When the neutral Co vacancy (V_Co) in intermetallic Ru2CoNi2Al3 [No. 160] (32-atom cell) is calculated with r2SCAN meta-GGA, the electronic DOS in a window of about ±0.4 eV centered on the Fermi energy is 0.465 states/eV per atom, the spin polarisation near the Fermi level is -33.10 %, the total spin moment per cell is 10.29 μB and the largest single-site spin moment (m_max) is 2.230 μB.
When a (001) slab of copper bismuth oxide CuBiO3 [No. 14] (12.6 Å film) is calculated with HISS, the theoretical smallest direct gap is 2.520 eV.
We ran LDA+U on neutral interstitial Y (Y_i) in yttrium uranium oxide Y6UO12 [No. 148] (38-atom cell) (remark: doubtful) and found that its theoretical largest spacing between adjacent energy levels near the Fermi level is 2.248 eV.
We ran r2SCAN meta-GGA on the neutral N vacancy (V_N) (next to 4 Sc and 2 Ti) in scandium titanium nitride Sc5Ti3N8 [No. 166] (32-atom cell) and found that its mean radial shift ⟨Δr⟩ of the defect's first neighbours (negative if inward) is 0.061 Å and its displacement d_max of the most displaced host atom is 0.108 Å.
We ran r2SCAN meta-GGA on Sr2Cu [Pnma] and found that its electronic DOS in a window of about ±0.4 eV centered on the Fermi energy is 0.819 states/eV per atom.
We ran HSEsol on intermetallic PtPd3(11-20) surface [No. 187] (6.8 Å film) and found that its electronic DOS in a window of about ±0.2 eV centered on the Fermi energy is 1.109 states/eV per atom.
When intermetallic PdNi2Sn4(001) surface [No. 12] (15.2 Å film) is calculated with r2SCAN meta-GGA, the theoretical energy band gap is 0.0 eV.
We ran GGA-PBEsol on Bi substituting for Gd (Bi_Gd) in M-type GdTaO4 (1 in 4) and found that its length of lattice vector a is 7.016 Å, its b-axis lattice constant is 11.06 Å, its unit-cell edge length c is 5.063 Å, its doped-site bond distance d_avg, averaged over the 8 nearest neighbours is 2.434 Å and its ΔV_atom/V_atom is 1.260 %.
When intermetallic Ti2WAl(110) surface [No. 123] (11.4 Å film) is calculated with r2SCAN+rVV10, the E_surf is 2.6 J/m².
We ran r2SCAN meta-GGA on Pb substituting for Ta (Pb_Ta) in titanium tantalum vanadium germanide TiTaV2Ge2 [No. 99] (1 in 4) and found that its substitutional energy is 4.3 eV.
We ran optB88-vdW on intermetallic TaCu2Al(110) surface [No. 123] (6.1 Å film) and found that its vacuum work function is 4.3 eV.
When Cd substituting for Al (Cd_Al) (next to 8 Al and 4 Ti) in intermetallic TiTaAl4 [No. 119] (1 in 16) is calculated with r2SCAN meta-GGA, the electronic DOS in a window of about ±0.4 eV centered on the Fermi energy is 0.461 states/eV per atom.
When a sheet of Sc2CF2 [P-3m1] (2 layers) is calculated with HSE12s, the theoretical energy band gap is 1.9 eV.
We ran PET-OMAD-S (machine-learned potential) on the neutral La vacancy (V_La) (3-fold site) in La8As5P [No. 82] (28-atom cell, from the pure elements) and found that its defect formation energy is 1.9 eV.
When intermetallic ZrBi(101) surface [No. 129] (13.4 Å film) is calculated with DFT-LDA, the vacuum work function is 3.8 eV.
We ran HSE06 hybrid DFT on the (110) surface of Au3Cu2Ge [P4/mmm] (6.6 Å film) and found that its electronic DOS in a window of about ±0.2 eV centered on the Fermi energy is 0.346 states/eV per atom.
When neutral interstitial Ge (Ge_i) in AuCu2GeTe4 [No. 121] (32-atom cell) is calculated with DFT-LDA, the electronic DOS in a window of about ±0.4 eV centered on the Fermi energy is 0.307 states/eV per atom.
We ran r2SCAN meta-GGA on the (100) surface of La5P4Sb [C2/m] (6.2 Å film) and found that its E_surf is 1.5 J/m².
We ran r2SCAN+D3(BJ) on Hf3ZrS5Se3 [No. 156] and found that its length of lattice vector a is 3.682 Å and its unit-cell edge length c is 23.99 Å.
We ran r2SCAN meta-GGA on Lu substituting for Sc in ScCu6Si2 [P4/mmm] (1 in 4) and found that its electronic DOS in a window of about ±0.4 eV centered on the Fermi energy is 0.323 states/eV per atom.
We ran r2SCAN+D4 on Rb2TeO2F4(110) surface [No. 12] (15.6 Å film) and found that its theoretical energy band gap is 3.9 eV.
When a (10-10) slab of gadolinium palladium antimonide GdPdSb [No. 186] (3.9 Å film) is calculated with GGA-PBEsol, the electronic DOS in a window of about ±0.2 eV centered on the Fermi energy is 1.061 states/eV per atom, the spin polarisation near the Fermi level is -56.13 % and the largest single-site spin moment (m_max) is 6.970 μB.
We ran r2SCAN meta-GGA on a neutral N vacancy in Al3BN2P2 [P-4m2] (64-atom cell) and found that its theoretical largest spacing between adjacent energy levels near the Fermi level is 0.329 eV and its theoretical HOMO-LUMO gap is 0.329 eV.
When the neutral Sc vacancy (V_Sc) (next to 4 S and 2 Se) in Sc4SeS3 [No. 221] (32-atom cell, from the pure elements) is calculated with r2SCAN meta-GGA (remark: doubtful), the defect formation energy is 0.5 eV.